We ran r²SCAN on the Zr-Pt compound ZrPt7 (#225) (under uniaxial strain of -1.5% in the [111] direction) and found that its length of lattice vector a is 7.963 Å, its volumetric mass density is 19.17 g/cm³, its nearest-neighbor distance averaged over all atoms is 2.796 Å, its shortest bond length from Pt to its first coordination sphere is 2.796 Å, its maximum distance from Pt to its first-shell neighbors is 2.834 Å and its mean transverse strain ε_trans is 0.528 %.
When the tantalum molybdenum carbide TaMoC2 (#187) is calculated with r²SCAN, the length of lattice vector a is 2.976 Å, the unit-cell edge length c is 5.700 Å, the volumetric mass density is 11.43 g/cm³, the nearest-neighbor distance averaged over all atoms is 2.215 Å, the shortest bond length from Ta to its first coordination sphere is 2.269 Å and the maximum distance from Ta to its first-shell neighbors is 2.269 Å.
When the Ni-Ag-In compound NiAg8In5 (#38) is calculated with r²SCAN, the length of lattice vector a is 4.603 Å, the length of lattice vector b is 3.111 Å, the unit-cell edge length c is 36.34 Å, the volumetric mass density is 9.547 g/cm³, the nearest-neighbor distance averaged over all atoms is 2.856 Å and the shortest bond length from Ni to its first coordination sphere is 2.843 Å.
We ran r²SCAN on Ga2Al3P5 (Cm) and found that its length of lattice vector a is 12.81 Å, its length of lattice vector b is 3.866 Å, its unit-cell edge length c is 9.461 Å, its volumetric mass density is 3.056 g/cm³, its nearest-neighbor distance averaged over all atoms is 2.365 Å and its interaxial angle β in the conventional cell is 119.5 °.
When S2Se4TaTe2W3 (#156) (P3m1 ordered phase, 0% dissimilar pairs) is calculated with r2SCAN+D3(BJ), the length of lattice vector a is 3.353 Å, the unit-cell edge length c is 26.29 Å, the volumetric mass density is 8.874 g/cm³ and the nearest-neighbor distance averaged over all atoms is 2.565 Å.
When PbGe3SSe3 (Cm) is calculated with HSE06, the length of lattice vector a is 14.41 Å, the length of lattice vector b is 3.979 Å, the unit-cell edge length c is 6.931 Å, the volumetric mass density is 5.878 g/cm³, the nearest-neighbor distance averaged over all atoms is 2.633 Å and the interaxial angle β in the conventional cell is 99.32 °.
We ran r²SCAN on the gallium vanadium oxide GaVO4 (#12) and found that its length of lattice vector a is 12.06 Å, its length of lattice vector b is 3.627 Å, its unit-cell edge length c is 6.529 Å, its volumetric mass density is 4.502 g/cm³, its nearest-neighbor distance averaged over all atoms is 1.780 Å and its interaxial angle β in the conventional cell is 107.5 °.
When ordered HfVSi0.5Ge0.5 (#107) is calculated with r²SCAN, the length of lattice vector a is 3.681 Å, the unit-cell edge length c is 14.27 Å, the volumetric mass density is 9.611 g/cm³ and the nearest-neighbor distance averaged over all atoms is 2.616 Å.
When the Pd-Au-In compound Pd4AuIn (#12) (-1.6% biaxial strain parallel to (001)) is calculated with r²SCAN, the length of lattice vector a is 8.788 Å, the length of lattice vector b is 3.887 Å, the unit-cell edge length c is 5.870 Å, the volumetric mass density is 12.79 g/cm³, the nearest-neighbor distance averaged over all atoms is 2.778 Å and the shortest bond length from In to its first coordination sphere is 2.770 Å.
When the tantalum nickel boride TaNi2B4 (#71) (3 GPa) is calculated with r²SCAN, the length of lattice vector a is 3.018 Å, the length of lattice vector b is 3.169 Å, the unit-cell edge length c is 12.42 Å, the volumetric mass density is 9.550 g/cm³, the nearest-neighbor distance averaged over all atoms is 1.931 Å and the shortest bond length from B to its first coordination sphere is 1.758 Å.
We ran HSE06+D3 on N (#194) and found that its length of lattice vector a is 3.667 Å, its volumetric mass density is 1.076 g/cm³, its nearest-neighbor distance averaged over all atoms is 1.102 Å and its d_min(N–any atom) is 1.102 Å. Experimentally, it has a = 4.05 Å (β, 46 K) and a density of 0.987 g/cm³ (hexagonal, 40 K, X-ray).
We ran r2SCAN+rVV10 on WMo2Te6 (C2/m) (-1.2% biaxial strain in the (001) plane) and found that its length of lattice vector a is 14.50 Å, its length of lattice vector b is 3.470 Å, its unit-cell edge length c is 10.74 Å, its volumetric mass density is 8.288 g/cm³, its nearest-neighbor distance averaged over all atoms is 2.675 Å and its shortest bond length from Mo to its first coordination sphere is 2.591 Å.
When Br3Cs2IMg (#71) (1.5 GPa) is calculated with r²SCAN, the length of lattice vector a is 5.279 Å, the length of lattice vector b is 5.624 Å, the unit-cell edge length c is 17.54 Å, the volumetric mass density is 4.189 g/cm³, the nearest-neighbor distance averaged over all atoms is 2.916 Å and the average distance from the Cs site to its 9 nearest neighbors is 3.779 Å.
We ran r²SCAN on SnGe11Si2 (R3m) (at 2 GPa) and found that its length of lattice vector a is 3.995 Å, its unit-cell edge length c is 68.63 Å, its volumetric mass density is 5.113 g/cm³, its nearest-neighbor distance averaged over all atoms is 2.427 Å, its shortest bond length from Ge to its first coordination sphere is 2.382 Å and its maximum distance from Ge to its first-shell neighbors is 2.615 Å.
When S4Se2TiZr2 (#156) (under uniaxial strain of +3% in the [11-20] direction) is calculated with HSE06+D3, the length of lattice vector a is 3.629 Å, the unit-cell edge length c is 18.06 Å, the volumetric mass density is 4.091 g/cm³, the nearest-neighbor distance averaged over all atoms is 2.530 Å, the shortest bond length from Se to its first coordination sphere is 2.653 Å and the maximum distance from Se to its first-shell neighbors is 2.685 Å.
We ran HSE06 on ordered Hf2Pt2Al0.5In0.5Sb (#82) and found that its length of lattice vector a is 6.274 Å, its unit-cell edge length c is 12.59 Å, its volumetric mass density is 12.60 g/cm³ and its nearest-neighbor distance averaged over all atoms is 2.687 Å.
When the Ca-Cu-Au-Sn compound CaCuAuSn2 (#13) is calculated with r²SCAN, the length of lattice vector a is 4.945 Å, the length of lattice vector b is 8.765 Å, the unit-cell edge length c is 11.13 Å, the volumetric mass density is 7.821 g/cm³, the nearest-neighbor distance averaged over all atoms is 2.739 Å and the interaxial angle β in the conventional cell is 108.7 °.
We ran r²SCAN on Al2CN2Ti5 (#166) and found that its length of lattice vector a is 3.017 Å, its unit-cell edge length c is 48.16 Å, its volumetric mass density is 4.375 g/cm³ and its nearest-neighbor distance averaged over all atoms is 2.233 Å.
When the titanium tantalum niobium carbide Ti2Ta2Nb2C3 (#12) (+0.75% biaxial strain parallel to (001)) is calculated with r²SCAN, the length of lattice vector a is 10.99 Å, the length of lattice vector b is 3.154 Å, the unit-cell edge length c is 7.464 Å, the volumetric mass density is 9.069 g/cm³, the nearest-neighbor distance averaged over all atoms is 2.145 Å and the shortest bond length from Ta to its first coordination sphere is 2.162 Å.
When Sr2Sn2Bi (Cmmm) is calculated with r²SCAN, the length of lattice vector a is 4.550 Å, the length of lattice vector b is 16.02 Å, the unit-cell edge length c is 4.636 Å, the volumetric mass density is 6.111 g/cm³ and the nearest-neighbor distance averaged over all atoms is 3.153 Å.
We ran r²SCAN on TiPt5P (P4/mmm) (+1% biaxial strain in the (001) plane) and found that its length of lattice vector a is 3.976 Å, its unit-cell edge length c is 6.805 Å, its volumetric mass density is 16.28 g/cm³, its nearest-neighbor distance averaged over all atoms is 2.554 Å, its shortest bond length from Ti to its first coordination sphere is 2.786 Å and its maximum distance from Ti to its first-shell neighbors is 2.811 Å.
We ran r²SCAN on As6Ga6InSb (#160) (2 GPa) and found that its length of lattice vector a is 4.060 Å, its unit-cell edge length c is 69.80 Å, its volumetric mass density is 5.521 g/cm³, its nearest-neighbor distance averaged over all atoms is 2.454 Å, its shortest bond length from As to its first coordination sphere is 2.422 Å and its maximum distance from As to its first-shell neighbors is 2.615 Å.
We ran PBEsol on ordered K0.5Na0.5TaO3 (#38) (+3% biaxial strain parallel to (001)) and found that its length of lattice vector a is 8.175 Å, its length of lattice vector b is 5.783 Å, its unit-cell edge length c is 5.498 Å, its volumetric mass density is 6.644 g/cm³, its nearest-neighbor distance averaged over all atoms is 2.154 Å and its shortest bond length from K to its first coordination sphere is 2.748 Å.
We ran r²SCAN on C15 HfFe2 (Fd-3m) and found that its length of lattice vector a is 7.033 Å, its volumetric mass density is 11.08 g/cm³ and its nearest-neighbor distance averaged over all atoms is 2.629 Å. As measured, HfFe2 (Fd-3m) has a = 7.028 Å (C15, 298 K).
We ran HSE06 on Br2HTl (#140) and found that its length of lattice vector a is 7.495 Å, its unit-cell edge length c is 8.375 Å, its volumetric mass density is 5.156 g/cm³ and its nearest-neighbor distance averaged over all atoms is 2.151 Å.
When ordered Ba0.5Sr0.5RuO3 (#44) (under uniaxial strain of -0.75% in the [001] direction) is calculated with r²SCAN, the length of lattice vector a is 5.635 Å, the length of lattice vector b is 7.948 Å, the unit-cell edge length c is 5.614 Å, the volumetric mass density is 6.909 g/cm³, the nearest-neighbor distance averaged over all atoms is 2.115 Å and the shortest bond length from Sr to its first coordination sphere is 2.552 Å.
When GaIn2SSe2 (#156) (0.5 GPa) is calculated with HSE06+D3, the length of lattice vector a is 3.869 Å, the unit-cell edge length c is 24.67 Å, the volumetric mass density is 5.080 g/cm³, the nearest-neighbor distance averaged over all atoms is 2.535 Å, the shortest bond length from S to its first coordination sphere is 2.511 Å and the maximum distance from S to its first-shell neighbors is 2.512 Å.
When the hafnium zirconium gallium antimonide HfZr5GaSb2 (#38) (-2% biaxial strain parallel to (001)) is calculated with r²SCAN, the length of lattice vector a is 3.849 Å, the length of lattice vector b is 12.92 Å, the unit-cell edge length c is 7.722 Å, the volumetric mass density is 8.197 g/cm³, the nearest-neighbor distance averaged over all atoms is 2.835 Å and the shortest bond length from Hf to its first coordination sphere is 2.674 Å.
When Ni5PdSe2Te6 (#160) is calculated with r²SCAN, the length of lattice vector a is 7.429 Å, the unit-cell edge length c is 18.60 Å, the volumetric mass density is 7.416 g/cm³, the nearest-neighbor distance averaged over all atoms is 2.465 Å, the shortest bond length from Pd to its first coordination sphere is 2.448 Å and the maximum distance from Pd to its first-shell neighbors is 2.576 Å.
We ran r²SCAN on the gold copper bromide AuCuBr6 (#148) and found that its length of lattice vector a is 6.570 Å, its unit-cell edge length c is 17.25 Å, its volumetric mass density is 5.715 g/cm³ and its nearest-neighbor distance averaged over all atoms is 2.541 Å.
When TiCoRhSi (Cmmm) is calculated with r²SCAN, the length of lattice vector a is 5.490 Å, the length of lattice vector b is 6.696 Å, the unit-cell edge length c is 10.97 Å, the volumetric mass density is 7.833 g/cm³, the nearest-neighbor distance averaged over all atoms is 2.550 Å and the shortest bond length from Ti to its first coordination sphere is 2.517 Å.
We ran r²SCAN on the Ta-Nb-Co compound TaNbCo (#125) and found that its length of lattice vector a is 6.077 Å, its unit-cell edge length c is 9.977 Å, its volumetric mass density is 12.00 g/cm³ and its nearest-neighbor distance averaged over all atoms is 2.561 Å.